DFT results

We ran DFT (LDA) on SnGe in Imm2 (+2% biaxial strain in the (010) plane, other dimensions held) (remark: doubtful) and found that its N(E) within ~0.2 eV of EF is 0.144 states/eV per atom.